First-principles data

## monoclinic Sn₅Ge₃Pb₂ [Cm]
GGA-PBEsol results
DOS near E_F (about ±0.2 eV): 0.121 states/eV per atom

## trigonal magnesium zinc oxide Mg₂ZnO₃ [P-3m1], +1% equibiaxial strain in (11-20)
SCAN results
computed band gap E_g: 3.63 eV

## tetragonal Ca₂NiO₃F [P4/nmm]
PBE+U results
highest spin moment of any atom: 1.330 μB

## O3-NaCrO₂ [R-3m], uniaxially strained by -2% along [1-100]
GGA-PBE results
remark: not the ground state
magnetization M: 0.75 Bohr magnetons per atom

## Mg6ZnO7 [R-3m]
r²SCAN results
cell volume per atom: 9.4 Å^3/atom

## hexagonal cadmium zinc sulfide CdZnS₂ [P6₃mc]
WC results
hole eff. mass (directional harmonic avg.): 0.371 mₑ

## rhombohedral Zn₂SnGeO₆ [R3], +0.8% equibiaxial strain in (10-10)
SevenNet-0 (machine-learned potential) results
cell volume per atom: 10.9 Å^3/atom

## hexagonal tungsten rhenium selenide WReSe₄ [P-6m2]
PBE+D3(BJ) results
magnetization M: 0.06 Bohr magnetons per atom